First-principles data

According to PBE+D3, α-lithium aluminum oxide in R-3m, No. 166 has a calculated E_g of 6.47 eV.

At the r2SCAN+rVV10 level, NbMo3Se4Te4 in P3m1, No. 156 shows a calculated E_g of 0.00 eV.

At the DFT (PBEsol) level, Hf2TiO6 in P-3m1, No. 164 (on the lattice of Hf2ZrO6) shows a calculated E_g of 1.74 eV.

At the RPBE level, YCo4Al8 in I4/mmm, No. 139 shows a calculated E_g of 0.00 eV.